First-principles data

PBEsol on rescaled r2SCAN geometries run on trigonal Ni2Al3 (space group P-3m1), isolated [2-1-10] nanowire with a diameter of 0.85 nm, made, wire stoichiometry Al10Ni7, 17 atoms in the 1D unit cell (remark: this method missed its lab check on elements' work functions) finished: work function = 4.16 eV